Formula, Space group, Theory, Shear modulus (VRH average) [GPa], Polycrystalline Young's modulus (Hill) [GPa], C11 [GPa], C12 [GPa], C13 [GPa], C33 [GPa]
ordered Cd₀.₈Zn₀.₂O, #160, MACE-MPA-0 (machine-learned potential), 18.92, 53.18, 120.3, 72.12, 75.52, 162.2